Within SevenNet-0 (machine-learned potential), Sr2Ni2SnGe3 (Cm) is found to have a shear modulus (VRH average) of 18.22 GPa, a modulus of elasticity (Hill average) of 49.98 GPa, an ω_max(Γ) of the simulation cell of 225.1 1/cm, a Poisson's ratio (Hill) of 0.372, a polycrystalline longitudinal sound velocity of 3.822 km/s and a speed of sound (shear waves, polycrystal) of 1.728 km/s. the Y-Al-Zn compound Y4AlZn5 (Amm2) was studied in PET-MAD-S 1.6 (machine-learned potential), where its shear modulus (VRH average) equals 34.21 GPa, its modulus of elasticity (Hill average) equals 86.55 GPa, its ω_max(Γ) of the simulation cell equals 297.7 1/cm, its Y2Al3–Y2Zn3 mixing energy (Cmcm endmembers as reference) equals -7.479 meV/atom, its Poisson's ratio (Hill) equals 0.265 and its polycrystalline longitudinal sound velocity equals 4.421 km/s. Within PET-OMAD-S (machine-learned potential), titanium molybdenum phosphide (Ti2MoP2) (P4/mbm) is found to have a shear modulus (VRH average) of 98.87 GPa, a modulus of elasticity (Hill average) of 249.7 GPa, a stiffness matrix element C11 of 294.8 GPa, a stiffness matrix element C12 of 116.3 GPa, a stiffness matrix element C13 of 123.1 GPa and a stiffness matrix element C33 of 265.3 GPa. Within EAM (force field), the Pd-Au compound Pd7Au2 (C2/m) is found to have a shear modulus (VRH average) of 41.57 GPa, a modulus of elasticity (Hill average) of 115.9 GPa, an ω_max(Γ) of the simulation cell of 181.1 1/cm, a Poisson's ratio (Hill) of 0.395, a polycrystalline longitudinal sound velocity of 4.157 km/s and a speed of sound (shear waves, polycrystal) of 1.735 km/s. the Co-Pd-Ni compound Co7Pd2Ni (P3m1) was studied in PET-OMat-S (machine-learned potential), where its shear modulus (VRH average) equals 84.12 GPa, its modulus of elasticity (Hill average) equals 218.0 GPa, its stiffness matrix element C11 equals 305.9 GPa, its stiffness matrix element C12 equals 132.7 GPa, its stiffness matrix element C13 equals 100.7 GPa and its stiffness matrix element C33 equals 321.6 GPa. Within PET-OMat-S (machine-learned potential), the Mn-Al compound MnAl3 (P42/mnm) is found to have a shear modulus (VRH average) of 61.55 GPa, a modulus of elasticity (Hill average) of 152.6 GPa, a stiffness matrix element C11 of 165.8 GPa, a stiffness matrix element C12 of 58.97 GPa, a stiffness matrix element C13 of 77.06 GPa and a stiffness matrix element C33 of 124.0 GPa. the Pt-Au-Al compound PtAuAl2 (P21/c) was studied in PET-OMat-S (machine-learned potential), where its shear modulus (VRH average) equals 35.72 GPa, its modulus of elasticity (Hill average) equals 97.35 GPa, its ω_max(Γ) of the simulation cell equals 348.7 1/cm, its Poisson's ratio (Hill) equals 0.363, its polycrystalline longitudinal sound velocity equals 3.883 km/s and its speed of sound (shear waves, polycrystal) equals 1.802 km/s. mercury zinc selenide (HgZn2Se3) (Cc) was studied in PET-OMat-S (machine-learned potential), where its shear modulus (VRH average) equals 21.99 GPa, its modulus of elasticity (Hill average) equals 57.58 GPa, its Poisson's ratio (Hill) equals 0.309, its polycrystalline longitudinal sound velocity equals 3.613 km/s, its speed of sound (shear waves, polycrystal) equals 1.899 km/s and its Debye temperature from elastic wave velocities equals 214.0 K. Ga2AlNP2 (P3m1) was studied in PET-OMAD-S (machine-learned potential), where its shear modulus (VRH average) equals 46.12 GPa, its modulus of elasticity (Hill average) equals 119.2 GPa, its stiffness matrix element C11 equals 149.6 GPa, its stiffness matrix element C12 equals 67.50 GPa, its stiffness matrix element C13 equals 55.64 GPa and its stiffness matrix element C33 equals 212.1 GPa. Hf2O3S3Zr2 (Cm) was studied in MACE-MPA-0 (machine-learned potential), where its shear modulus (VRH average) equals 39.83 GPa, its modulus of elasticity (Hill average) equals 102.0 GPa, its ω_max(Γ) of the simulation cell equals 391.8 1/cm, its Poisson's ratio (Hill) equals 0.281, its polycrystalline longitudinal sound velocity equals 4.265 km/s and its speed of sound (shear waves, polycrystal) equals 2.355 km/s. Within rVV10, Pt2S6SeTeTi2 (P1) is found to have a shear modulus (VRH average) of 22.76 GPa, a modulus of elasticity (Hill average) of 57.73 GPa, an ω_max(Γ) of the simulation cell of 391.5 1/cm, a TiPtS3Se–TiPtS3Te mixing energy (Cm endmembers as reference) of 0.079 meV/atom and a Poisson's ratio (Hill) of 0.268. Within vdW-DF3-opt2, CsKH2Br4 (I422) is found to have a shear modulus (VRH average) of 4.93 GPa, a modulus of elasticity (Hill average) of 13.22 GPa, an ω_max(Γ) of the simulation cell of 903.9 1/cm, a KHBr2–CsHBr2 mixing energy (I4/mcm endmembers as reference) of 16.32 meV/atom and a Poisson's ratio (Hill) of 0.340. Within PET-OMAD-S (machine-learned potential), the Sc-Pt-Sn compound Sc2PtSn (P4/mmm) is found to have a shear modulus (VRH average) of 29.81 GPa, a modulus of elasticity (Hill average) of 80.50 GPa, a stiffness matrix element C11 of 121.8 GPa, a stiffness matrix element C12 of 65.77 GPa, a stiffness matrix element C13 of 78.66 GPa and a stiffness matrix element C33 of 117.6 GPa. Rb4ZnCdPbSn (Cm) was studied in r2SCAN, where its shear modulus (VRH average) equals 6.49 GPa, its modulus of elasticity (Hill average) equals 16.77 GPa, its ω_max(Γ) of the simulation cell equals 208.1 1/cm, its Rb4Zn2PbSn–Rb4Cd2PbSn mixing energy (Amm2 endmembers as reference) equals 2.186 meV/atom, its Poisson's ratio (Hill) equals 0.293 and its polycrystalline longitudinal sound velocity equals 2.277 km/s. AlNSiTi (P63mc) was studied in MACE-MPA-0 (machine-learned potential) (remark: doubtful: it relaxed to a cell whose proportions differ from the given one's by over 8%), where its shear modulus (VRH average) equals 33.37 GPa, its modulus of elasticity (Hill average) equals 93.31 GPa, its stiffness matrix element C11 equals 240.1 GPa, its stiffness matrix element C12 equals 133.9 GPa, its stiffness matrix element C13 equals 91.39 GPa and its stiffness matrix element C33 equals 261.8 GPa. Within SevenNet-l3i5 (machine-learned potential), scandium silver rhodium germanide (Sc3Ag2RhGe3) (Amm2) is found to have a shear modulus (VRH average) of 37.47 GPa, a modulus of elasticity (Hill average) of 100.9 GPa, an ω_max(Γ) of the simulation cell of 228.1 1/cm, a Poisson's ratio (Hill) of 0.347, a polycrystalline longitudinal sound velocity of 4.832 km/s and a speed of sound (shear waves, polycrystal) of 2.339 km/s.